{"formula": "SnAgCuBaS3Se", "sg": "P1, no. 1", "xc": "PET-MAD-S 1.6 (machine-learned potential)", "remark": "doubtful: the cell and its end members may not have kept one structure", "energy of mixing from BaAg2SnS3Se and BaCu2SnS3Se in the P1 structure [meV/atom]": 4.074}